compound & case & method & remark & number of broken back bonds in the cell \\
\hline
hydroxylated monoclinic HfO$_{2}$ ($\bar{1}$11) slab, 2.3 terminal OH and 2.3 bridging OH per nm², 0.8 OH per nm² replaced by Cl & 1.31 nm² surface cell & r2SCAN+rVV10 & - & 0.0 \\
H-adsorbed wurtzite ZnO(10$\bar{1}$0) (8.9 atoms/nm², initially bare) & 1.34 nm² surface cell & r2SCAN+rVV10 & - & 0.0 \\
hydroxylated anatase TiO$_{2}$(001), with 4.7 terminal OH per nm², after replacing 0.8 OH per nm² by F & 1.28 nm² surface cell & r2SCAN+rVV10 & - & 0.0 \\
Si(100)-(2×1) passivated with one H per dimer atom, in which 0.8 H/nm² have been swapped for I & 1.18 nm² surface cell & r2SCAN+rVV10 & - & 0.0 \\
a rearranged form of amorphous SiO2 with OH, after replacing 0.7 OH per nm² by Cl & 1.45 nm² cell & r2SCAN+rVV10 & one patch of a glass that a learned potential made & 0.0 \\
initially unpassivated aluminum (110) surface with chlorine adsorbed to an areal density of 4.4 atoms/nm² & 0.90 nm² surface cell & r2SCAN+rVV10 & - & 0.0 \\
rearranged NH$_{2}$- and NH-terminated amorphous Si$_{3}$N$_{4}$ surface at an adsorbed HCl coverage of 0.9 nm⁻² & 1.16 nm² surface cell & r2SCAN+rVV10 & a rebuilt layer, which a real surface needn't reach; one patch of a glass that a learned potential made & 5 \\
initially clean RuAl(110) after adsorption of 16.0 F atoms per nm² & 1.00 nm² surface cell & r2SCAN+rVV10 & a rebuilt layer, which a real surface needn't reach; r2SCAN+rVV10's magnetism here may be an artefact & 36 \\
AlN(10-10), with one OH on each top Al and one H on each top N, after adsorbing 2.2 HCl per nm² & 0.93 nm² surface cell & r2SCAN+rVV10 & a rebuilt layer, which a real surface needn't reach; the starting surface has a lower form & 3 \\
O-adsorbed diamond(100) (θ = 4.0 O/nm², clean starting surface: 2×1, symmetric dimers) & 1.01 nm² surface cell & r2SCAN+rVV10 & a rebuilt layer, which a real surface needn't reach; its electronic state is in doubt; r2SCAN+rVV10's magnetism here may be an artefact & 3 \\
initially unpassivated copper (111) surface with fluorine adsorbed to an areal density of 4.6 atoms/nm² & 0.66 nm² surface cell & r2SCAN+rVV10 & - & 0.0 \\
initially bare Mo(110), after adsorbing 1.2 H per nm² & 0.84 nm² cell & r2SCAN+rVV10 & - & 0.0 \\
initially clean TiN(100) after adsorption of 11.2 O atoms per nm² & 0.71 nm² surface cell & r2SCAN+rVV10 & a rebuilt layer, which a real surface needn't reach; the slab may be too thin & 20 \\
hydroxylated MgO(111) (13.1 bridging OH/nm²) after OH → Cl exchange at 6.6 sites per nm² & 0.92 nm² surface cell & r2SCAN+rVV10 & - & 0.0 \\
Ge(100)-p(2×2) + 9.4 F/nm², adsorbed on the bare buckled-dimer surface & 1.28 nm² surface cell & r2SCAN+rVV10 & a rebuilt layer, which a real surface needn't reach & 2 \\
initially bare CoSi2(111), ending in a Si-Co-Si trilayer, after adsorbing 24.6 H per nm² & 1.10 nm² cell & r2SCAN+rVV10 & a rebuilt layer, which a real surface needn't reach & 2 \\